Simulation summary

We ran r2SCAN on a Ga atom (bonded to 4 O; 2.77 Å from the defect) at interstitial H (charge +1; as a hydroxyl; nearest metals In at 2.5 Å, In at 2.7 Å, In at 2.7 Å, Ga at 2.7 Å and Ga at 2.8 Å) in amorphous-phase InGaZnO4 (remark: not checked against measurements; a learned potential made the glass; without the cell's charged background, about 0.2 eV higher per unit of positive charge; with the core hole its sign may differ) and found that its initial-state Ga 1s binding-energy shift (relative to its element's mean in the defect-free film) is -0.12 eV and its initial-state Ga 1s binding-energy shift (relative to the same atom without the defect) is 0.10 eV.